Simulation summary

We ran r²SCAN+rVV10 on antipolar orthorhombic (Pbca) HfO2 with Y on 12.5% of the cation sites and compensating vacancies on 3.12% of the O sites (clamped to the polar phase's (111) plane at -2% biaxial strain, in its own lowest orientation, one quasi-random Hf28Y4O62 cell) and found that its effective coordination number of Y is 6.8, its mean bond length of Y is 2.272 Å, its effective coordination number of Hf is 6.6, its mean bond length of Hf is 2.115 Å, its effective coordination number of O is 3.4 and its mean bond length of O is 2.127 Å. When SiH3SiH2SiH2 on the Si-terminated (112) surface of tetragonal MoSi2 bearing 2.4 (CH3)3CN species per nm² (slab area 1.65 × 10⁻¹⁴ cm² per cell) is calculated with rev-vdW-DF2, the net Bader charge on the adsorbate is -0.15 e, the work function change on adsorption is 0.30 eV and the highest harmonic wavenumber of the adsorbate is 2176 cm-1. When near-interfacial V_O defect with one F atom added, a-SiO2 on a-InGaZnO4 (a-InGaZnO4 side of interface 2, d = 0.7 Å) is calculated with hybrid DFT (HSE06) (remark: one site in one model; a lower structure may be missing; not checked against measurements), the binding energy (positive if bound) relative to interstitial F 3.8 Å into the amorphous SiO2 (Fermi level at the VBM of amorphous InGaZnO4) is 2.26 eV. When the complex formed by scandium at the hafnium position and niobium at the hafnium position in monoclinic HfO2 (charge +1, spin 1/2, about C1 symmetry, nucleus: O with 3 Hf at 2.03 to 2.16 Å, 2.83 Å from the atom with the most spin) is calculated with hybrid DFT (HSE06), the principal ¹⁷O hyperfine value (smallest in size) is 0.54 MHz, the principal ¹⁷O hyperfine value (middle in size) is 0.92 MHz, the principal ¹⁷O hyperfine value (largest in size) is -19.8 MHz and the core-polarization part of the isotropic ¹⁷O hyperfine coupling is 5.70 MHz.